Simulation summary

Calculations on C1 Cd1 Hf2 Mn1 in No. 123 with PBEsol+SOC yield a DOS within ~0.4 eV of E$_F$ of 0.581 states/eV per atom. Calculations on Al2 As1 B1 N2 in No. 156 with SevenNet-0 (machine-learned potential) (remark: without LO-TO splitting) yield a highest phonon wavenumber at q = 0 (without LO–TO splitting) of 903 cm-1. With r2SCAN+D3(BJ), we obtain for Hf1 Se6 Sn1 Zr1 in No. 148 a heat of formation of -1.16 eV atom⁻¹. With v2-sregTM, we obtain for As2 Pb1 Sn4 in No. 1 a calculated E$_g$ of 0.00 eV.